DFT results

compound & symmetry & system & functional & remark & result & measured \\
\hline
orthorhombic MgCrO4 & Cmcm & - & HSE & - & computed bandgap energy 3.79 eV & - \\
cubic InGa3N4(111) slab & P-43m & - & r²SCAN & may be polar & surface energy per unit area 2.06 J/m² & - \\
orthorhombic Y2NbCo2 & Immm & - & r²SCAN & - & formation energy per atom -0.04 eV/atom & - \\
tetragonal ZnSiSb2 & I-42d & spin polarization neglected & r2SCAN+rVV10 & - & density 5.16 g/cc; E_coh per atom 3.02 eV/atom & - \\
rhombohedral Bi2Te3 & R-3m & - & r2SCAN+rVV10 & - & density 7.55 g/cc; decomposition energy (negative if stable) -64 meV per atom; E_coh per atom 2.77 eV/atom & density 7.815 g/cm³ (tellurobismuthite), cohesive energy 2.34 eV per atom (heats of formation) \\
hexagonal TaCu2 & P63/mmc & - & r²SCAN & - & maximum on-site magnetic moment 0.60 μ_B; magnetic polarization J 0.31 T; unsigned degree of spin polarisation at E_F 15 %; energy gain of the FM state over the most stable alternative spin configuration 27 meV per magnetic atom & - \\
orthorhombic Ag3PSe4 & Pmn21 & - & QSGW with the vertex & - & vertex-corrected QSGW band gap 1.69 eV; smallest direct gap in vertex-corrected quasiparticle self-consistent GW 1.88 eV & - \\
tetragonal RbLaS4 & P4/nbm & - & r2SCAN+rVV10 & - & modulus of rigidity (G) 22 GPa; elastic modulus 56 GPa & - \\